DFT results

fluorinated m-HfO₂(1̄11) with 18.3 F/nm², ligand transfer F* + SiHCl(CH3)2 → Cl* + SiHF(CH3)2, which hands Cl to a top Hf atom (originally bonded to 5 F and 3 O), 1.31 nm² surface cell | HSE06-D3(BJ)//r2SCAN+rVV10 (remark: not checked against measurements; the ligand ends on another atom; the starting site has a lower form; the surface is metastable, as it has a lower form) | ΔE (separated reactants → separated products) -0.04 eV
cleavage of the NO–OH bond in gas-phase HONO, parent molecule: nitrous acid | PBE0-D3(BJ)//ωB97X-D3(BJ) (remark: not checked against measurements) | bond dissociation energy (BDE) at 0 K 2.09 eV
clean cobalt (0001) surface, ordered monolayer of the alkyne C14H26 (R-C≡CH → RCC* + ½ H2, R = dodecyl), molecules packed at 3.81 per nm², 1 to a cell | optB88-vdW on rev-vdW-DF2 geometries (remark: not checked against measurements) | energy of reaction per attached molecule starting from the unfunctionalised substrate and the gas (negative if downhill) -3.19 eV
bare RuAl (110) substrate, surface Al atom (bonded to 6 Ru and 4 Al, and to O of the adsorbate; level with the adsorbate-free surface's top heavy atom) beside intact adsorbed acetylacetone (enol), 1.00 nm⁻² coverage | PBEsol ΔSCF on r2SCAN+rVV10 geometries (remark: its lab check passed, but had no case like this; its calibration, in a metal, may not carry over) | Al 2p3/2 core-electron binding energy (CEBE) from EF on a scale anchored to one measured line 72.28 eV
amorphous SiO₂ with 4.1 OH per 100 Å² of surface, reaction O-H* + Ta(NMe2)5 → O-Ta(NMe2)4* + HNMe2 (Ta(NMe2)5 = pentakis(dimethylamido)tantalum) at a full inhibitor layer of bis(dimethylamino)dimethylsilane (bound by SiMe2(NMe2)2 + H* → SiC4H12N* + C2H7N; 2.1 per nm²), less one molecule per cell,, 1.45 nm² slab cell, gas phase at 10 Pa | transition-state theory on ωB97M-V//r2SCAN+rVV10 (remark: not checked against measurements; one patch of a glass that a learned potential made; the reference layer relaxed to a lower form; the slab has a lower form; with estimated vibrations) | Arrhenius activation energy of the reaction from the adsorbed state at 250 °C 0.41 eV | log10 of the rate constant from the adsorbed state in s⁻¹ at 250 °C 10.4 | log10(k_rev/s⁻¹) at 250 °C 8.7 | lg of the reactive collision probability at the surface at 250 °C -1.1
a-In–Ga–Zn–O with cation ratio In:Ga:Zn = 4:1:1, Zn atom (bonded to 5 O; 2.44 Å from the defect) at an O vacancy holding one H (charge +1; as H on metal; the missing O was bonded to 2 In, 1 Ga and 1 Zn; nearest metals In at 2.1 Å, Ga at 2.1 Å, In at 2.2 Å, Zn at 2.4 Å and Zn at 3.4 Å) | LAK on r2SCAN geometries (remark: such values missed their lab check; a learned potential made the glass) | electric quadrupole interaction constant C_Q(⁶⁷Zn) -37.3 MHz
the reaction AlClF2* → AlClF* + F* on Al/Rh-terminated RhAl(110) | r2SCAN+rVV10//rev-vdW-DF2 (remark: this method puts whole depositions too far uphill) | reaction energy for separately adsorbed reactants and products 0.62 eV
gas-phase dissociative ionization e⁻ + tBuNH2 → tBu⁺ + NH2 + 2 e⁻, parent molecule: tert-butylamine | B2GP-PLYP-D3(BJ)//ωB97X-D3(BJ) (remark: this method's mean absolute error is over its lab check's limit) | thermochemical threshold Eth(0 K) 10.20 eV
O interstitial in low-density amorphous InGaZnO₄ (4.75 g/cm³), at a site where it rests at charge 0 as a peroxide ion, with O bonded to Zn at 1.96 Å, Ga at 2.13 Å, and O bonded to Zn at 2.02 Å, In at 2.16 Å, Fermi level at the conduction band minimum, against ½O2 | HISS (remark: a learned potential made the glass; not checked against measurements, and a related check on crystals missed; one site in one model) | formation energy at charge 0 0.84 eV | formation energy at charge -2 -1.67 eV
Si(100)-(2×1), with one H on each dimer atom, etch step (*Si)2(*SiH)SiF + H2O(g) → (*Si)2SiF(OH) + *SiH2 (H2O breaking the Si-Si dimer bond), 1.18 nm² cell | transition-state theory on HSE06-D3(BJ)//r2SCAN+rVV10 (remark: r2SCAN+rVV10 missed its lab check on barriers) | base-10 logarithm of the forward rate per unoccupied site in s⁻¹, from the gas at 1 Torr, 25 °C -12.2 | base-10 logarithm of the forward rate per unoccupied site in s⁻¹, from the gas at 1 Torr, 250 °C -6.0 | base-10 logarithm of the forward rate per unoccupied site in s⁻¹, from the gas at 1 Torr, 600 °C -2.5 | log10 k_ads→TS (s⁻¹) at 25 °C, adsorbed state as reactant -6.0 | log10 k_ads→TS (s⁻¹) at 250 °C, adsorbed state as reactant 1.5
P21/c ZrO₂ with 6.25% of the cations replaced by Ba, charge-balanced by O vacancies at 3.12% site concentration, zero pressure, one Zr₃₀Ba₂O₆₂ SQS | DFT-LDA (remark: not checked against measurements) | ⟨ε∞⟩ 5.26
a-In–Ga–Zn–O with cation ratio In:Ga:Zn = 2:1:3, Ga atom (neighbours O at 1.82, 1.86, 1.87 and 1.88 Å; nearest metal Ga at 2.74 Å), undefected host, quenched structure no. 1 | LAK ΔSCF on r2SCAN geometries (remark: not checked against measurements; a learned potential made the glass) | gallium 2p core-level binding energy minus its mean value in the film without defects 0.08 eV
HCOOH* → HCOO* + H* on Mo(110) precovered with 5.3 Cl/nm², surface cell area 1.12 nm² | r2SCAN+rVV10//rev-vdW-DF2 (remark: the same calculation in rev-vdW-DF2 missed its lab check on clean surfaces' barriers; the barrier may be too high, as the path starts above the reactants' lowest state; the layer rearranges into a higher form than its reference, and a lower one may exist; any barrier to entering the layer is left out) | apparent activation barrier, referenced to the gas-phase reactant -0.53 eV
CaPtAl (space group Pnma, No. 62), DFT-r2SCAN optimised structure, b0 < a0 < c0 | r2SCAN with spin–orbit coupling | ρλ along the a axis at constant λ 23.6 ×10⁻¹⁶ Ω m² | ρ₀λ product along b (constant mean free path approximation) 10.6 ×10⁻¹⁶ Ω m² | ρ₀λ product along c (constant mean free path approximation) 48.5 ×10⁻¹⁶ Ω m² | ρ0λ from the directionally averaged conductivity in the constant-mean-free-path approximation 19.1 ×10⁻¹⁶ Ω m²
hydroxylated m-ZrO₂(1̄11) slab carrying 4.5 bridging OH per nm², (dimethylamino)trimethylsilane adsorbed, 1.33 nm² supercell | HSE06-D3(BJ)//r2SCAN+rVV10 (remark: not checked against measurements; includes a rearrangement of the surface) | ΔE_ads for the molecularly adsorbed state (negative = stable) -1.32 eV
P/N co-substituted anatase TiO₂ with 2 P on the Ti sublattice and 2 N on the O sublattice per 8 f.u., space group P21, fully optimized lattice, most stable atomic arrangement found | DD-PBE0 on r2SCAN+rVV10 geometries (remark: not checked against measurements) | calculated VBM–CBM gap 3.4 eV